monoclinic In4Au3 in C2/m, monoclinic / r2SCAN meta-GGA / DOS at the Fermi level (SOC included) 0.34 per eV per atom
rhombohedral Mo8Hf3Sc in R3m, rhombohedral / r2SCAN meta-GGA / DOS at the Fermi level (SOC included) 0.55 per eV per atom
trigonal HgAg2Rb3Br9 in P-3m1, trigonal / r²SCAN+rVV10 / DOS at the Fermi level (SOC included) 0.23 per eV per atom
HfMnNi6 in P4/mmm / r2SCAN meta-GGA / DOS at the Fermi level (SOC included) 0.56 per eV per atom / atomisation energy per atom including spin-orbit effects 4.89 eV/atom